The reaction H2O(g) → OH* + H* (dissociative adsorption) at the two atoms of one dimer (bare Si and bare Si) on clean Si(001)-2x1 (in-plane supercell area 2.36 nm²) was studied in HSE06-D3(BJ)//r2SCAN+rVV10 (remark: not checked against measurements), where its adsorption energy of the reactant before it reacts (negative values mean binding) equals -0.89 eV and its reaction energy relative to the separated reactants equals -2.52 eV.
Within ωB97M-V//r2SCAN+rVV10, the reaction Si2H6(g) + H* → SiH3* + SiH4(g) (exchange with a surface group; the two bonds swap partners) at a surface Ge atom on Ge(001)-(2×1):H (in-plane supercell area 2.56 nm²) (remark: not checked against measurements) is found to have an adsorption energy of the reactant before it reacts (negative values mean binding) of -0.51 eV, an E(separated products) − E(separated reactants) of -0.47 eV, an energy of the adsorbed products relative to the separated reactants, before desorption of -0.72 eV and an energy required to desorb the gaseous product of 0.25 eV.